First-principles data

Task: estimate the rev-vdW-DF2//r²SCAN+rVV10 result for the reaction Hf(NMe2)4 → Hf(NMe2)3* + NMe2* (Hf(NMe2)4 = tetrakis(dimethylamido)hafnium) at a full inhibitor layer of acetylacetone (enol) (bound by Hacac → C5H7O2* + ½ H2; 3.3 per nm²), less one molecule per cell, on Mo(110) (clean surface) (simulation cell cross-section 1.54 nm²) (remark: not checked against measurements).
Answer: reaction energy (from the separated reactants to the adsorbed products) -0.58 eV

Task: estimate the r²SCAN result for an O atom (bonded to 3 In and 1 Zn; 2.43 Å from the defect) at an O vacancy holding two H (charge +2; as one H on metal and a hydroxyl; the missing O was bonded to 2 In and 2 Zn; nearest metals Zn at 2.0 Å, In at 2.1 Å, In at 2.6 Å, Zn at 3.0 Å and Zn at 3.0 Å) in In-Zn-O in the amorphous phase (In:Zn at. ratio 1:2) (remark: such values missed their lab check; a learned potential made the glass).
Answer: quadrupole coupling C_Q of ¹⁷O 2.85 MHz and field-gradient asymmetry η 0.62

Q: What does HSE06 on r²SCAN geometries give for an O atom (neighbours In at 2.08 Å (which has 5 O), In at 2.16 Å (5 O), In at 2.17 Å (7 O), In at 2.38 Å (7 O); 2.75 Å from the defect) at an O vacancy (charge +1; the missing O was bonded to 4 In; nearest metals In at 1.9 Å, In at 2.1 Å, In at 2.3 Å, In at 2.5 Å and Ga at 3.4 Å) in amorphous In-Ga oxide (In:Ga = 2:1) (remark: a learned potential made the glass; it may ionize in a larger cell; this form is never the stable one in HSE06)?
A: The net s spin on the atom (in its PAW sphere) is 0.004 electrons and the net p spin on the atom (in its PAW sphere) is 0.032 electrons.

Task: estimate the HSE06 result for interstitial-type H defect near the boundary of non-crystalline HfO2 on non-crystalline InGaZn4O7 (1.1 Å from interface 1 in a-HfO2, bonded to 1 O for q = +1 and to 1 Hf + 1 Zn for q = -1) (remark: one site in one model; one charge is only metastable; its depth differs with its charge; this method missed its lab check).
Answer: transition level above valence band of amorphous InGaZn4O7 (+1/-1) 3.25 eV, transition level below conduction band of amorphous InGaZn4O7 (+1/-1) -0.78 eV, transition level above valence band of amorphous HfO2 (+1/-1) 2.99 eV and transition level below conduction band of amorphous HfO2 (+1/-1) 2.57 eV

Task: estimate the transition-state theory on rev-vdW-DF2//r²SCAN+rVV10 result for the reaction O-H* + O-SiH2(NHtBu)* → (O)2SiH2* + tBuNH2 (later ligand exchange; following O-H* + SiH2(NHtBu)2 → O-SiH2(NHtBu)* + tBuNH2; the grafted Si is bonded to one O of the surface) on α-Al2O3(0001), hydroxylated, 15.3 bridging OH groups/nm² (periodic surface cell, 1.37 nm²) (remark: r2SCAN+rVV10 missed its lab check on barriers; a higher saddle may lie on the way).
Answer: log10 of the rate constant of crossing the barrier in s⁻¹ (100 °C) 3.0, log10 of the rate constant of crossing the barrier in s⁻¹ (200 °C) 4.9, log10 of the rate constant of crossing the barrier in s⁻¹ (300 °C) 6.2 and log10 of the rate constant of crossing the barrier in s⁻¹ (400 °C) 7.1

Q: What does HSE06 give for interstitial O in amorphous In-Ga-Zn oxide (In:Ga:Zn = 4:2:3) (at a site where it rests at charge 0 as a peroxide ion, with O bonded to Ga at 1.96 Å, In at 2.19 Å, and O bonded to In at 2.09 Å, Zn at 2.19 Å, In at 2.64 Å) (remark: a learned potential made the glass; not checked against measurements, and a related check on crystals missed; a single hole may be bound too weakly; one site in one model; includes a lasting rearrangement of the glass)?
A: The transition level below conduction band (0/-1) is 1.01 eV, the transition level below conduction band (-1/-2) is 1.06 eV, the transition level above valence band (0/-1) is 1.35 eV and the transition level above valence band (-1/-2) is 1.30 eV.

Q: What does PBEsol give for antipolar Pbca-ZrO2 with 6.25% of the host cations replaced by cerium (coherent with the (001) plane of the polar phase at -3% biaxial strain, in its own most stable orientation, one SQS supercell (Zr30Ce2O64)) (remark: not checked against measurements)?
A: The shortest edge of the pseudocubic cell is 4.925 Å, the middle edge of the pseudocubic cell is 5.115 Å and the longest edge of the pseudocubic cell is 5.313 Å.

Task: estimate the r²SCAN result for vacancy-mediated migration of copper in AlN2Ti (space group I4_1/amd) (atomically ordered alloy, impurity substituting for nitrogen and paired with a vacant nitrogen site) (remark: not checked against measurements).
Answer: solute-vacancy binding energy (positive if they attract) 1.01 eV

Task: estimate the DD-PBE0 on HSE06 geometries result for Fe on Hf's site in monoclinic HfO2 (space group P21/c) (charge -2, spin 2, about C1 symmetry, nucleus: Hf with 7 O at 1.96 to 2.29 Å, 3.85 Å from the atom with the most spin).
Answer: net spin on the atom (in its Voronoi cell) 0.005 electrons

Q: What does ωB97M-V/C-PCM//B3LYP-D4 give for the aqueous cleavage of the Ge-H bond of GeH(SiH3)F-H (a cluster model of SiGe) by OH⁻ (3 further explicit waters, etchant at 1 mol/L, associative path) (remark: this method missed its lab check; the change with temperature is unreliable; ωB97M-V's barriers for Ge and SiGe are far above those from measured etch rates)?
A: The log10 of the Eyring rate per bond in s⁻¹ (80 °C, 1 mol/L of etchant) is -2.6.

Task: estimate the r²SCAN result for an unsupported 1.14-nm-thick nanosheet with (100) faces, made of Rh (space group Fm-3m) (slab of 6 atomic layers, ordered F adlayer (6.9 atoms/nm²) on the top surface, 300 K, transport along [011]) (remark: not checked against measurements).
Answer: ballistic conductance per width 18.5 G₀/nm, ballistic conductance per cross-sectional area 1.26 ×10¹⁵ S/m², ratio to the bulk's ballistic conductance per area 0.544, ratio to the bulk's conductivity (at the same constant relaxation time) 0.371 and ratio to the clean film's ballistic conductance (along the same crystal direction) 0.682

Q: What does PBEsol give for polar Pca2₁ Hf0.5Zr0.5O2 containing Ga on 6.25% of cation sites together with compensating O-site vacancies on 1.56% of O sites (single-domain (001) epitaxial film at -1% in-plane biaxial strain, single Hf15Zr15Ga2O63 SQS, 1 ∥ long axis, 3 ∥ polarization defined relative to the fluorite phase) (remark: not checked against measurements)?
A: The piezoelectric constant d33,f of a clamped film (along its normal) is -1.94 pm/V.

Q: What does LAK on r²SCAN geometries give for an O atom (bonded to 2 In and 2 Zn; 2.83 Å from the defect) at an O vacancy (charge +2; the missing O was bonded to 2 In and 1 Zn; nearest metals Zn at 2.1 Å, In at 2.4 Å, In at 2.4 Å, Zn at 3.0 Å and In at 3.3 Å) in amorphous InGaZnO_x (In/Ga/Zn molar ratio 5/1/6) (remark: such values missed their lab check; a learned potential made the glass; includes a lasting rearrangement of the glass)?
A: The quadrupole coupling C_Q of ¹⁷O is -2.66 MHz.

Task: estimate the RPBE//rev-vdW-DF2 result for the reaction Ni(CH2CHCH2)(Cp)* → Ni(CH2CHCH2)* + (Cp)* on Al/Ni-terminated NiAl(110) (remark: this method puts whole depositions too far uphill).
Answer: reaction energy (each species adsorbed separately) 0.00 eV

Task: estimate the r²SCAN+rVV10 result for Ce-substituted polar orthorhombic ZrO2 (12.5% of cation sites) with plane-by-plane dopant filling of adjacent cation planes normal to the Pca2_1 c axis (zero stress, Zr28Ce4O64 supercell, single domain, axis 1 ∥ long axis, axis 3 ∥ P (fluorite reference)) (remark: not checked against measurements).
Answer: piezoelectric constant e33 -1.87 C/m², piezoelectric constant e31 -1.48 C/m², piezoelectric constant e32 -2.11 C/m², piezoelectric constant e15 -0.14 C/m² and piezoelectric constant e24 0.70 C/m²

Q: What does HSE06 on r²SCAN geometries give for an O atom (bonded to 1 In, 1 Ga and 2 Zn; 3.20 Å from the defect) at interstitial H (charge -1; as a hydroxyl; nearest metals Zn at 2.3 Å, Zn at 2.6 Å, Zn at 2.6 Å, In at 2.7 Å and Zn at 2.9 Å) in a-InGaZnO4 model prepared by cooling at 3 K/ps (remark: such values missed their lab check; a learned potential made the glass; metals trap two of the electrons, and in HSE06 such forms are almost never as stable as charge +1; includes a lasting rearrangement of the glass)?
A: The quadrupole coupling C_Q of ¹⁷O is 3.32 MHz.

Q: What does r²SCAN+rVV10 give for ZrO2:Mg (3.12 cat%) in the monoclinic P21/c phase with compensating V_O on 1.56% of sites (coherent with the (001) plane of the polar phase at -1% biaxial strain, in its own most stable orientation, one SQS supercell (Zr31MgO63))?
A: The effective coordination number of Mg is 5.7, the mean bond length of Mg is 2.102 Å, the effective coordination number of Zr is 6.6, the mean bond length of Zr is 2.128 Å, the effective coordination number of O is 3.4 and the mean bond length of O is 2.128 Å.

Task: estimate the rev-vdW-DF2//r²SCAN+rVV10 result for the reaction HfCl4 → HfCl3* + Cl* at a full inhibitor layer of bis(dimethylamino)dimethylsilane (bound by SiMe2(NMe2)2 → SiC6H17N2* + ½ H2; 1.2 per nm²), less one molecule per cell, on Pt(111) (clean surface) (simulation cell cross-section 1.67 nm²) (remark: not checked against measurements; an unconfirmed saddle).
Answer: transition-state energy (relative to the separated reactants) -1.60 eV, activation barrier (from the adsorbed state) 0.38 eV and shift of the transition-state energy by the inhibitor (inhibited less uninhibited surface, each at its best site) -0.39 eV

Q: What does r²SCAN give for an Ba atom inserted into amorphous Al2O3 (charge state q = +2, arithmetic mean over cells) (remark: a learned potential made the glass)?
A: The Bader charge of Ba (at the start of migration) is 1.59 e, the net spin moment (at the start of migration) is 0 μB, the distance from Ba to its nearest atom (at the start of migration) is 2.56 Å and the strain energy of the glass (at the start of migration) is 1.84 eV.

Q: What does r²SCAN+rVV10 give for the previously bare (111) facet of bixbyite-phase In2O3 on which O atoms at an areal density of 6.8 nm⁻² have each been replaced with 2 Br (1.78 nm^2 surface supercell) (remark: a rebuilt layer, which a real surface needn't reach)?
A: The number of broken back bonds in the cell is 4.

Q: What does r²SCAN give for bulk GaAs (F-43m) in which C substitutes for 6.25% of the As (N_C = 1.4×10²¹ cm⁻³) (neutral dopants in a periodic supercell, undoped r2SCAN lattice parameters) (remark: not checked against measurements)?
A: The change from spin-orbit coupling in the Fermi level's depth in the band (undoped host with as many holes in rigid bands) is 0.102 eV.

Task: estimate the rev-vdW-DF2 result for the reaction TiBr* → Ti* + Br* on Si-terminated C54-TiSi2(111) (remark: this method puts whole depositions too far uphill).
Answer: reaction energy (each species adsorbed separately) 1.04 eV

Task: estimate the HSE06 result for Zn on Si's site in 3C-SiC (space group F-43m) (remark: a charge may not be stable).
Answer: transition level above valence band (+1/0) 0.27 eV, transition level below conduction band (+1/0) 1.95 eV, transition level above valence band (0/-1) 0.79 eV, transition level below conduction band (0/-1) 1.44 eV, transition level above valence band (-1/-2) 1.34 eV and transition level below conduction band (-1/-2) 0.89 eV

Task: estimate the r²SCAN result for interstitial boron in zinc-blende GeSi (space group F-43m) (an ordered alloy, charge -1, Cs symmetry, local vibrational mode: the 4th highest of 5 found about its light atoms, in a phonon gap) (remark: the defect has a further local mode, which wasn't calculated; may depend on the cell's size and k-points).
Answer: share of the mode's kinetic energy (on a Si 2.03 Å from the defect's B, the higher in share of 2 such) 0.21, share of the mode's kinetic energy (on a Si 2.03 Å from the defect's B, the lower in share of 2 such) 0.20, share of the mode's kinetic energy (on the defect's B) 0.12, share of the mode's kinetic energy (on a nearby Ge, the higher in share of 2 such) 0.08, share of the mode's kinetic energy (on a nearby Ge, the lower in share of 2 such) 0.08 and share of the mode's kinetic energy (on a Si 2.06 Å from the defect's B) 0.04